[r2SCAN] CaAuGe (Imm2): electric field gradient V_zz at Ge = 7.63 ×10²¹ V/m², EFG asymmetry (Ge) = 0.05, unsigned quadrupole coupling constant (QCC) of Ge = 36.2 MHz, frequency of the uppermost Ge NQR line = 6.03 MHz
[r2SCAN] SrScCmO4 (Cmc21): electric field gradient V_zz at Sr = 7.15 ×10²¹ V/m², EFG asymmetry (Sr) = 0.71, unsigned quadrupole coupling constant (QCC) of Sr = 52.7 MHz, frequency of the uppermost Sr NQR line = 8.42 MHz, electric field gradient V_zz at Sc = 3.68 ×10²¹ V/m², EFG asymmetry (Sc) = 0.64
[r2SCAN] Hf2Cu3Ga4 (Cmce): optical reflectivity R at 450 nm = 47 %, optical reflectivity R at 550 nm = 52 %, optical reflectivity R at 633 nm = 57 %, optical reflectivity R at 650 nm = 58 %
[r2SCAN] Ca2NiRh3Ge4 (P-4m2): minimum nickel–germanium bond distance d_min = 2.43 angstrom, minimum rhodium–germanium bond distance d_min = 2.43 angstrom, minimum calcium–rhodium bond distance d_min = 3.18 angstrom
[r2SCAN] Na2HfWO6 (R-3): minimum tungsten–oxygen bond distance d_min = 1.92 angstrom, minimum hafnium–oxygen bond distance d_min = 2.07 angstrom, minimum sodium–oxygen bond distance d_min = 2.38 angstrom
[r²SCAN+rVV10] BaAu2BiAs (P2_1/m): density of states at the Fermi energy = 0.25 per eV per atom
[r2SCAN] LaRhAu2 (P4/mmm): density of states at the Fermi level with spin-orbit coupling = 0.23 per eV per atom
[r2SCAN] Ni6PtSb (Fm-3m): logarithmic volume derivative of the magnetic moment = 1.68, bulk modulus = 195 GPa